First-principles data

Q: What does PBE+D3(BJ) give for H4MgZnO4 (space group C2/m, monoclinic)?
A: The mean distance from the Zn site to its 6 nearest neighbours is 2.133 Å.

Q: What does DFT-PBE give for zinc tungstate (ZnWO4) (space group P2/c, monoclinic)?
A: The mean distance from the Zn site to its 6 nearest neighbours is 2.140 Å.